According to GW (G0W0@r2SCAN), In₂Ga₄SeS₅ (space group Cm) (+3.6% shear deformation between [010] and [100]) has a calculated direct band gap of 2.264 eV.

At the PBE0 level, MgSiO₃ post-perovskite (space group Cmcm) shows a calculated direct band gap of 7.790 eV and a median optical transition energy E_med of 16.36 eV. Experimentally, MgSiO3 (enstatite, Pbca) has a band gap of 8.8 eV (300 K, normal-incidence specular reflectance).

According to optB88-vdW, GaAl4BP6 (space group Cm) (+3% uniaxial strain along [010]) has a calculated direct band gap of 1.121 eV.

At the LDA level, YSc₂InN₄ (space group Cm) shows a calculated direct band gap of 1.341 eV.

According to HSE06, ordered K₀.₅Rb₂.₅AgBr₂ (space group C2/m) (uniaxially strained by -2.25% along [100], zero transverse strain) has a calculated direct band gap of 2.303 eV, a strain-induced change in total energy of 1.189 meV/atom and a uniaxial tensile stress (negative in compression) of -0.395 GPa.

At the evGW0@r2SCAN level, Cd₃Mg₃TeS₃Se₂ (space group Cm) shows a calculated direct band gap of 2.675 eV.

According to HSE06+D3, C4H4N8O2 (space group P21/c) (+2.4% uniaxial strain along [001], other dimensions held) has a calculated direct band gap of 3.601 eV, a m_h* (harmonic average over directions) of 4.426 m0, a strain-induced change in total energy of 0.012 meV/atom and a uniaxial tensile stress (negative in compression) of 0.556 GPa.

At the M06-HF level, RbAu₂As (space group Cmcm) shows a calculated direct band gap of 6.035 eV.